With ωB97M-V/SMD//B3LYP-D4, we obtain for the first intermediate in the aqueous cleavage of the Sb-O bond of Sb(OH)2-OSb(OH)2 (a cluster model of the native oxide of a III-V compound of Sb) by HF (3 further explicit waters, etchant at 1 mol/L, associative path; at this point: adduct) a Sb-O WBO (bond to leaving group) of 0.53, an IAO partial charge of the central Sb of 1.61 e, a leaving O atom charge (IAO) of -1.01 e and a Sb-F WBO (newly formed bond) of 0.32.